DFT results

With r2SCAN+rVV10, we obtain for YBi2Cu2O4S2 (I4/mmm) a ΔHf of -1.60 eV atom⁻¹.

Calculations on Tl2TiS4 (Pbca) with r2SCAN+rVV10 yield a ΔHf of -0.87 eV atom⁻¹.

With r2SCAN, we obtain for CaYAgSe3 (C2/m) a ΔHf of -1.69 eV atom⁻¹.

With r2SCAN+rVV10, we obtain for C4H20N4O6P2Zn (P2_1/c) a ΔHf of -0.69 eV atom⁻¹.

Calculations on Ta2WMo (Fm-3m) with r2SCAN yield a ΔHf of -0.15 eV atom⁻¹.

Calculations on AgAu2F8 (C2) with r2SCAN yield a ΔHf of -1.21 eV atom⁻¹.

With r2SCAN+U, we obtain for Sr2CrSbO6 (P21/c) a ΔHf of -2.62 eV atom⁻¹.

Calculations on Mn2Co5SiB2 (P4/mbm) with r2SCAN yield a ΔHf of -0.35 eV atom⁻¹.

Calculations on AcTc2O8I (P-3m1) with r2SCAN yield a ΔHf of -1.93 eV atom⁻¹.

With r2SCAN+rVV10, we obtain for Y6Ge2TeSe3 (C2/m) a ΔHf of -1.73 eV atom⁻¹.

Calculations on Co2GaSe4 (Fd-3m) with r2SCAN yield a ΔHf of -0.42 eV atom⁻¹.

With r2SCAN, we obtain for U2Cu4As5 (I4/mmm) a ΔHf of -0.51 eV atom⁻¹.